Formula	Space group	Method	Remark	Energy of mixing from HfZrO4 and TiZrO4 in the P21/c structure [meV/atom]
HfTiZr$_2$O$_8$	P$\bar{1}$, No. 2	HSE	doubtful: it includes the strain energy of another functional's geometry	8.317